formula; system; method; remark; enthalpy of mixing from the two-dimensional end members In₅GaTe₃Se₃ and Al₅GaTe₃Se₃ of the same structure type [meV/atom]
Al3In2GaTe3Se3; sheet; LDA; doubtful: it includes the strain energy of another functional's geometry; -14.19